r2SCAN meta-GGA run on orthorhombic Rb₂TlBr₃(001) (space group Immm, no. 71), 7.2 Å film finished: ionisation energy = 4.89 eV
r2SCAN meta-GGA run on Lu3TlC (space group Pm-3m), Cl substituting for C, 1 in 8 finished: DOS near EF (about ±0.4 eV) = 0.269 states/eV per atom
r2SCAN+D3(BJ)-ATM run on monoclinic Ba₆NO₃F₂ (space group C2/m, no. 12) finished: formation energy = -2.57 eV per atom
GGA-PBEsol run on trigonal Sc₂GaAl₃N₆ (space group P3m1, no. 156), S-on-N substitution (site 5 of 6), 1 in 24 finished: lattice constant a = 3.020 Å, lattice parameter c = 14.73 Å, average nearest-neighbor distance at the 6-coordinate dopant site = 2.277 Å, relative variation of the volume per atom = 2.618 %
GGA-PBEsol run on orthorhombic LaRhNiAl₂ (space group Cmme, no. 67), Cu-on-Rh substitution, 1 in 6 finished: energy of substitution = 1.43 eV
rev-vdW-DF2 run on monoclinic TiHf₃Se₈ (space group P2/m, no. 10) finished: mean atomic volume = 24.0 Å^3/atom
r2SCAN meta-GGA run on TiRh₃, thin (111)-oriented layer, about 13 Å thick, with Zn for the outermost Rh finished: DOS near EF (about ±0.2 eV) = 0.608 states/eV per atom
GGA-PBEsol run on orthorhombic SrPd₂Al(010) (space group Pmmn, no. 59), 3.4 Å film (remark: doubtful) finished: DOS near EF (about ±0.2 eV) = 1.348 states/eV per atom